Computed values

When tetragonal ZrTaMn2Ir2Al2 (P-4m2, No. 115) is calculated with DFT-r2SCAN, the absorption of a small sphere in water (400 to 700 nm) is 11 μm²/μm³ and the absorption of a small sphere in water (700 to 1350 nm) is 5.0 μm²/μm³. When orthorhombic Ni4Cu3Ge (Pmma, No. 51) is calculated with DFT-r2SCAN, the electrons per atom (filled shells, Ni 3d) is 9.0, the band centre from the Fermi level (filled shells, Ni 3d) is -1.71 eV, the electrons per atom (filled shells, Cu 3d) is 9.7, the band centre from the Fermi level (filled shells, Cu 3d) is -2.99 eV, the electrons per atom (filled shells, Ge 4s) is 1.5 and the band centre from the Fermi level (filled shells, Ge 4s) is -9.88 eV. When Pd14AuZn (Amm2) is calculated with DFT-r2SCAN, the net spin moment (with spin-orbit coupling) is 3.69 μB per formula unit. We ran DFT-r2SCAN on hexagonal CaMgGa4 (P-6m2, No. 187) and found that its absorption of a small sphere in water (400 to 700 nm) is 7.9 μm²/μm³ and its absorption of a small sphere in water (700 to 1350 nm) is 2.4 μm²/μm³. When tetragonal GdOsIrSi2 (I-4m2, No. 119) is calculated with DFT-r2SCAN, the field gradient Vzz (Gd) is -13.9 ×10²¹ V/m², the field gradient's asymmetry (Gd) is 0.00, the quadrupole coupling size (Gd) is 428 MHz, the highest NQR line (Gd) is 214 MHz, the field gradient Vzz (Si) is -1.43 ×10²¹ V/m² and the field gradient's asymmetry (Si) is 0.71. When tetragonal Fe5As4 (I4/m, No. 87) is calculated with DFT-r2SCAN, the magnetisation is 1.00 T and the spin polarisation at Fermi level is 12 %. When orthorhombic CuNiF5 (Immm, No. 71) is calculated with r2SCAN+U shifted to the HSE06 gap, the calculated onset above band gap is 0.18 eV, the onset of direct absorption at 10 per μm is 2.80 eV, the direct absorption at 589 nm is 0.00 per μm and the efficiency of an ideal solar cell 0.5 μm thick by direct absorption is 8.0 %. We ran r2SCAN+rVV10 on monoclinic C6H7NO3 (P2_1/m, No. 11) and found that its elastic constant (C11) is 35.0 GPa, its elastic constant (C12) is 3.7 GPa, its elastic constant (C13) is 14.9 GPa, its elastic constant (C22) is 23.1 GPa, its elastic constant (C23) is 6.0 GPa and its elastic constant (C33) is 42.0 GPa. When trigonal KNiAsF6 (P3, No. 143) is calculated with r2SCAN+U, the electrons per atom (filled shells, K 3p) is 6.0, the band centre from the valence band top (filled shells, K 3p) is -10.81 eV, the electrons per atom (filled shells, Ni 3d) is 8.1, the band centre from the valence band top (filled shells, Ni 3d) is -2.29 eV, the electrons per atom (filled shells, As 4s) is 1.7 and the band centre from the valence band top (filled shells, As 4s) is -7.17 eV. When orthorhombic Ba3Ag9In2 (Immm, No. 71) is calculated with DFT-r2SCAN, the unscreened plasma energy of free electrons is 3.43 eV, the least unscreened plasma energy over polarisations is 3.21 eV, the lowest plasmon is 7.61 eV, the plasmonic quality −ε1/ε2 at 633 nm is 0.74, the sunlight absorbed by an opaque piece is 32 % and the daylight through a 10 nm film is 33 %. When tetragonal ZrInSb (P4/nmm, No. 129) is calculated with r2SCAN+rVV10, the quadrupole coupling size (In) is 141 MHz, the highest NQR line (In) is 23.6 MHz, the field gradient Vzz (Sb) is 8.69 ×10²¹ V/m², the field gradient's asymmetry (Sb) is 0.00, the quadrupole coupling size (Sb) is 114 MHz and the highest NQR line (Sb) is 34.2 MHz. We ran DFT-r2SCAN on cubic Zr6AuBi (Pm-3, No. 200) and found that its mean Bader basin volume (Zr) is 19.0 Å³, its mean Bader basin volume (Au) is 30.4 Å³ and its mean Bader basin volume (Bi) is 30.9 Å³. When cubic VMn2As (Fm-3m, No. 225) is calculated with DFT-r2SCAN (remark: may be wrong, to judge by measurements), the mean spins with what they induce (V) is 2.72 μB and the mean spins with what they induce (Mn) is 3.49 μB. When BaPd2F11 (I4/mcm) is calculated with DFT-r2SCAN, the site moments (Pd) is 0.18 μB. When Ti2MnCo3 (P-3m1) is calculated with DFT-r2SCAN, the field gradient Vzz (Mn) is 0.11 ×10²¹ V/m², the field gradient's asymmetry (Mn) is 0.00, the quadrupole coupling size (Mn) is 0.845 MHz and the highest NQR line (Mn) is 0.254 MHz. When hexagonal RuSn6Bi2 (P-62m, No. 189) is calculated with r2SCAN+rVV10 (remark: metallic, and in good metals electrons carry most of the heat), the bulk over shear modulus is 4.46, the longitudinal sound speed is 3.02 km/s, the transverse sound speed is 1.25 km/s, the mean sound speed is 1.42 km/s, the Debye temperature is 142 K and the minimum lattice thermal conductivity is 0.35 W/(m K).